First-principles data

[one-shot HSE06 on r²SCAN+rVV10 orbitals and geometries] free-standing ZrO2 slab (parent phase: monoclinic P21/c, orientation: (101), cation layers: 8), each surface carrying 3 added H2O per 42 Å² (remark: not checked against measurements; sensitive to the arrangement of H): ionization potential change ΔI compared with the bare slab (bulk valence band top to vacuum level, both faces averaged) = -0.02 eV
[HSE06 on r²SCAN+rVV10 geometries] vacuum-separated Hf0.5Zr0.5O2 (101) slab containing 8 cation planes and constructed from the non-centrosymmetric orthorhombic structure (space group Pca2_1), polarization along c, alternating Hf and Zr planes, 1 O per 37 Å² cell on each surface replaced by 2 F each (remark: not checked against measurements; the bare film is only metastable; it may have no barrier to the lower form; only metastable): ionization potential change ΔI compared with the bare slab (bulk valence band top to vacuum level, both faces averaged) = 1.87 eV